Simulation summary

| crystal | space group | system | theory | result |
|---|---|---|---|---|
| SnGe2Si(102) surface | I-42d, tetragonal | - | the study of adsorption in BEEF-vdW (on RPBE's structures) | BEEF-vdW ensemble uncertainty in the H adsorption energy 0.09 eV |
| La2Te(10-14) surface | R-3m, rhombohedral | slab: large | the study of adsorption in BEEF-vdW (on RPBE's structures) | BEEF-vdW ensemble uncertainty in the H adsorption energy 0.22 eV; BEEF-vdW ensemble uncertainty in the S adsorption energy 0.35 eV; BEEF-vdW error estimate for the adsorption energy of hydrogen relative to that of sulfur 0.21 eV |